r2SCAN+rVV10 run on Li3TlGa2O6 (space group Cmc21) finished: ρ_calc = 5.69 g/cc, E_coh = 4.44 eV per atom
DFT (r2SCAN) run on GaNbSi (space group Cmcm, No. 63) finished: ρ_calc = 6.85 g/cc, energy above the convex hull of competing phases = -4 meV per atom, E_coh = 5.13 eV per atom, DOS(EF) = 0.22 per eV per atom
B3LYP run on AcBa15LaO48Sn15 (space group R3m, No. 160) finished: ρ_calc = 6.95 g/cc, energy above the convex hull of competing phases = 35 meV per atom
DFT (r2SCAN) run on CsP2RbSn2 (space group Pmc21, No. 26) finished: ρ_calc = 4.15 g/cc, energy above the convex hull of competing phases = 20 meV per atom, E_coh = 2.88 eV per atom
r2SCAN+rVV10 run on CdCuLiS2Se2Si (space group C2, No. 5) finished: ρ_calc = 4.28 g/cc, energy above the convex hull of competing phases = 18 meV per atom, E_coh = 3.72 eV per atom
r2SCAN+rVV10 run on InNb2S4Sn (space group Pmm2, No. 25) finished: ρ_calc = 5.51 g/cc, energy above the convex hull of competing phases = -1 meV per atom, E_coh = 5.03 eV per atom, DOS(EF) = 0.41 per eV per atom
vdW-DF-cx run on BiAsSe3 (space group P21/c) finished: ρ_calc = 6.69 g/cc, energy above the convex hull of competing phases = 55 meV per atom
hybrid DFT (HSE06) run on AgAl16Ga8In7O48 (space group P2, No. 3) finished: ρ_calc = 4.77 g/cc
DFT (r2SCAN) run on C2GdKO6 (space group R-3, No. 148) finished: ρ_calc = 3.65 g/cc, energy above the convex hull of competing phases = 30 meV per atom, E_coh = 5.98 eV per atom
DFT (r2SCAN) run on CuPd7S8 (space group P2/m, No. 10) finished: ρ_calc = 6.40 g/cc, energy above the convex hull of competing phases = 10 meV per atom, E_coh = 3.95 eV per atom, DOS(EF) = 0.26 per eV per atom
DFT (r2SCAN) run on Cs4H2LaS2 (space group P-3m1, No. 164) finished: ρ_calc = 3.56 g/cc, energy above the convex hull of competing phases = 39 meV per atom, E_coh = 2.96 eV per atom, DOS(EF) = 0.30 per eV per atom
r2SCAN+rVV10 run on Li4Cd3Ga (space group P-4m2) finished: ρ_calc = 5.23 g/cc, energy above the convex hull of competing phases = 5 meV per atom, E_coh = 1.96 eV per atom, DOS(EF) = 0.26 per eV per atom